Cs₂CuGaLi₂S₄ in Ibam | hybrid DFT (HSE06) | theoretical band gap: 3.57 eV
Ca₁₃O₄₈Pb₂Tc₂Ti₁₅ in P1 | DFT (r2SCAN) (remark: the magnetic order is undecided) | largest site-resolved magnetic moment: 3.33 μ_B | μ_0M_s: 0.03 T | energy gain of the FM state over the most stable alternative spin configuration: -3 meV per magnetic atom
Nb3Sn2C2 in R-3m | DFT (r2SCAN) | mean atomic volume: 15.6 Å^3/atom
Si₉Sn in I4̄ | r2SCAN+rVV10 | magnetization M: 0.00 μB per atom
CsCuTe₄W in I4̄ | r2SCAN+rVV10 | magnetization M: 0.00 μB per atom
NbSeS2 in P-1 | r2SCAN+rVV10 | ΔH_f: -0.88 eV/atom
In₅Ni₃Rb₃ in P6̄m2 | r2SCAN+rVV10 | K_0: 13 GPa
Al₂GeO₅ in C2/c | DFT (r2SCAN) | mean atomic volume: 9.0 Å^3/atom